Calculated properties

rev-vdW-DF2 gives the sublimation 1/2 Ti2(C6H18N4Si)2(NMe2)4(s) → TiC10H30N6Si(g) (C6H18N4Si has SMILES CN(C)[Si]([N-2])(N(C)C)N(C)C) (molecular solid crystallizing in P-1, primitive cell containing 1 formula unit) (remark: this method missed its lab check on differences between like compounds) a change in zero-point energy on sublimation of -5.7 kJ/mol.
optB88-vdW//rev-vdW-DF2 gives the (101) surface of Mo5Si3 [I4/mcm] (outer planes as cut: Si/Mo/MoSi/Mo at depths of 0.0/0.3/0.4/0.5 Å, axes: 9.7 × 9.7 × 4.9 Å) (remark: not checked against measurements) a surface energy (at mid-range chemical potentials) of 2.37 J/m².
TASK gives a Si vacancy with added 2 H near the interface of HfO2/SiO2 on Si0.75Ge0.25(001) strained to Si (depth 3.1 Å in Si₀.₇₅Ge₀.₂₅ from interface 1, upper Si₀.₇₅Ge₀.₂₅(001)/SiO₂ interface) (remark: one site in one model; shallow levels aren't counted) a stable charge with the Fermi level at the VBM of Si0.75Ge0.25 of 0.00 e and a stable charge with the Fermi level at the CBM of Si0.75Ge0.25 of -1 e.
ωB97M-V//ωB97X-D3(BJ) gives the gas-phase dissociation Ru(CO)4(PF3)⁻ → Ru(CO)3(PF3)⁻ + CO (remark: not checked against measurements) a dissociation energy at 0 K of 0.12 eV.
DD-r2SCAN predicts that a nearest-neighbor V_{O}–V_{O} pair in monoclinic Ga₂O₃ (on O bonded to 3 Ga at 1.91 Å on average and O bonded to 3 Ga at 1.87 Å on average, magnetization 1 μB per cell at charge +1 and 0 μB per cell at charge 0, not the lowest-energy form at charge 0) (remark: one charge is never the lowest (negative U)) has a transition level above valence band (+1/0) of 4.10 eV and a transition level below conduction band (+1/0) of 1.44 eV.
DD-r2SCAN gives the V_{Al} defect in alpha-Al₂O₃ (spin magnetic moments of 1 and 0 μB in charge states -2 and -3, respectively) (remark: such values missed their lab check) an emission width at 0 K (electron capture at charge -2) of 0.83 eV and an emission width at 0 K (hole capture at charge -3) of 0.75 eV.
ωB97M-V/SMD//B3LYP-D4 predicts that the second transition state in the aqueous cleavage of the Si-N bond of Si(OPO(OH)2)(OH)2-NHSiH3 (a cluster model of nitride in phosphoric acid) by HF with H3O⁺ (3 further explicit waters, etchant at 1 mol/L, its parts already together, associative path; at this point: Si-N breaks) has a Si-N Wiberg bond order (bond to the leaving group) of 0.16, an intrinsic atomic orbital charge on the central Si of 1.97 e and an intrinsic atomic orbital charge on the leaving N of -0.99 e.
transition-state theory on r2SCAN-D4//PBE0-D3(BJ) predicts that the gas-phase reaction P(OEt)3 + NH3 → P(NH2)(OEt)2 + EtOH (remark: not checked against measurements; the barrier from the reactants' complex may be much higher) has a log10 of the rate per molecule in s⁻¹ under 100 Pa of the co-reactant (200 °C) of -19.9, a log10 of the rate per molecule in s⁻¹ under 100 Pa of the co-reactant (300 °C) of -16.1 and a log10 of the rate per molecule in s⁻¹ under 100 Pa of the co-reactant (400 °C) of -13.3.
harmonic transition-state theory on r2SCAN+rVV10//rev-vdW-DF2 predicts that W–N(CH₃)₂ bond cleavage in adsorbed W(N(CH₃)₂) on W(110), with both fragments staying adsorbed (remark: the same calculation in rev-vdW-DF2 missed its lab check on barriers) has a log10 of the forward rate constant in s⁻¹ (200 °C) of 6.5, a log10 of the forward rate constant in s⁻¹ (300 °C) of 7.7, a log10 of the forward rate constant in s⁻¹ (400 °C) of 8.5 and a log10 of the backward rate constant in s⁻¹ (300 °C, per site at unit coverages) of 5.9.
DFT (r2SCAN) gives the Ce_{Si} defect in c-Si a distance from the Ce atom to its nearest neighbour, Si (charge +1) of 2.73 Å, a displacement of the Ce atom from the lattice site (charge +1) of 1.15 Å, a distance from the Ce atom to its nearest neighbour, Si (charge 0) of 2.77 Å, a displacement of the Ce atom from the lattice site (charge 0) of 1.09 Å, a distance from the Ce atom to its nearest neighbour, Si (charge -1) of 2.76 Å and a displacement of the Ce atom from the lattice site (charge -1) of 1.09 Å.
rev-vdW-DF2 gives the reaction MoO2* → MoO* + O* on Si-terminated tetragonal MoSi2(112) precovered with 12.1 O per nm² (1.24 nm² cell) (remark: this method missed its lab check on clean surfaces' barriers; the surface itself rearranges; the layer rearranges into a higher form than its reference, and a lower one may exist; an adsorbed atom has sunk below the surface; the layer has a lower arrangement that the search missed; may include a further rebuilding of the surface; the products may have a lower form, or attract) a reverse activation barrier from the separately adsorbed products of 0.85 eV.
ωB97M-V//ωB97X-D3(BJ) gives the gas-phase dissociation BF3(NCMe)⁻ → BF3⁻ + MeCN (NCMe: acetonitrile) (remark: not checked against measurements) a dissociation energy at 0 K of 1.55 eV.